DFT results

| Formula | Case | Method | Remark | Result |
|---|---|---|---|---|
| Cu2O(100) with 5.6 bridging OH per nm² (a model of copper's native oxide) | reaction Mo(cht)(CO)3 → C10H7MoO3* + H* (by C-H scission; Mo(cht)(CO)3 = tricarbonyl(cycloheptatriene)molybdenum), 1.43 nm² cell | HSE06-D3(BJ)//r2SCAN+rVV10 | r2SCAN+rVV10 missed its lab check on barriers | Ea from the adsorbed state 1.69 eV; TS energy relative to separated reactants 0.62 eV |
| bixbyite indium oxide | oxygen vacancy defect, charge +1, spin 1/2, about C1 symmetry, nucleus: In with 5 O at 2.08 to 2.19 Å, with the most spin | PBEsol on HSE06 geometries | probably depends on the cell's size | e²Qq/h of ¹¹⁵In -177 MHz; net spin within the atom's Voronoi cell 0.067 electrons |
| aqueous cleavage of the Si-N bond of Si(OPO(OH)2)(OH)2-NHSiH3 (a cluster model of nitride in phosphoric acid) by water | 3 further explicit waters, in pure water, associative path | ωB97M-V/SMD//B3LYP-D4 | this method missed its lab check | ΔG(separated reactants → reactant complex) at 25 °C -23.1 kJ/mol; relative Gibbs energy of TS1 (Si-O formation, 25 °C, separated reactants taken as zero) 9.5 kJ/mol; ΔG for forming the first intermediate, an adduct, from the separate reactants at 25 °C 4.1 kJ/mol; ΔG(IM2) relative to isolated reactants (adduct, T = 25 °C) -27.0 kJ/mol; G(TS3, Si-N breaking) − ΣG(isolated reactants) at 25 °C -10.9 kJ/mol; G_rel of the product complex (25 °C, reference: infinitely separated reactants) -61.4 kJ/mol |
| Si–Si bond scission in SiH(GeH₃)₂-SiH₃ (SiGe cluster model) by aqueous F⁻ | 3 further explicit waters, etchant at 1 mol/L, associative path | B3LYP-D4/C-PCM | this method missed its lab check | free-energy increase ΔG at 25 °C between the two states identified by ωB97M-V as setting the barrier 134.8 kJ/mol |